Ba$_{2}$Zn$_{4}$Mn$_{2}$As$_{2}$Te$_{5}$ (I-4m2) / HSE06 / calculated band gap: 1.40 eV
Al$_{10}$Si$_{15}$O$_{44}$ (P1) / HSE06 / calculated band gap: 4.99 eV
Sb$_{2}$As (P-3m1) / r2SCAN / calculated band gap: 0.00 eV
Y$_{2}$RuO$_{5}$ (P4$_{2}$/m) / r2SCAN / calculated band gap: 0.89 eV
Cd$_{17}$Br$_{32}$ (R-3m) / r2SCAN+rVV10 / calculated band gap: 1.20 eV
Pd$_{5}$C$_{3}$Bi (C2) / r2SCAN / calculated band gap: 0.00 eV
ordered ReBr$_{0.5}$Cl$_{3.5}$ (P2/c) / HSE06 / calculated band gap: 2.38 eV
Sn$_{3}$SiO$_{5}$ (C2) / r2SCAN+rVV10 / calculated band gap: 0.28 eV
ScPdAs (Pnma) / r2SCAN / calculated band gap: 0.00 eV
GeAs2S (P-3m1) / rev-vdW-DF2 / calculated band gap: 0.00 eV
Ni$_{3}$TiTe$_{5}$ (P-1) / r2SCAN+rVV10 / calculated band gap: 0.00 eV
ScHfPt6 (P4/mmm) / r2SCAN / calculated band gap: 0.00 eV
LiBiO$_{3}$ (Pccn) / HSE06 / calculated band gap: 1.68 eV; vs observed: optical gap = 1.7 eV (diffuse reflectance)
Ba$_{2}$Sr$_{2}$BiSbTe (Pmc2$_{1}$) / HSE06 (remark: without spin-orbit coupling) / calculated band gap: 0.41 eV
Mn6WNb (Cmme, No. 67) / r2SCAN / calculated band gap: 0.00 eV
CrVSbTe3 (Pmn21) / r2SCAN+rVV10 / calculated band gap: 0.00 eV
Cs2MnI4 (P21/m) / r2SCAN+U+rVV10 / calculated band gap: 3.75 eV
Hf2Sn4Nb2O13 (C2) / r2SCAN / calculated band gap: 1.94 eV
Na$_{2}$Si$_{2}$O$_{5}$·10H$_{2}$O (C2), spin polarization neglected / r2SCAN+rVV10 / calculated band gap: 5.00 eV
Mg$_{2}$CdTe$_{3}$ (Cc) / HSE06 / calculated band gap: 2.71 eV
TiNb$_{3}$Te$_{2}$Se$_{4}$ (C222$_{1}$) / r2SCAN / calculated band gap: 0.00 eV
Fe$_{2}$Ga$_{2}$VO$_{8}$ (Cm) / r2SCAN+U / calculated band gap: 1.43 eV
Rb3AsTeSeS2 (P21/c) / DD-RSH-CAM with spin-orbit coupling / calculated band gap: 3.71 eV
InSnSiN$_{3}$ (Pca2$_{1}$) / r2SCAN+rVV10 / calculated band gap: 1.43 eV